First-principles data

DD-r2SCAN + one-dimensional multiphonon theory with HSE06 coupling predicts that a Mo interstitial defect in wurtzite GaN (μ_tot(q = +4) = 2 μB, μ_tot(q = +3) = 3 μB, q = +4 in a metastable atomic configuration) (remark: the repulsion is overstated; such values missed their lab check badly, and real capture can be far faster) has a direct multiphonon capture cross-section at 300 K (hole capture at charge +3) of 3.4e-22 cm².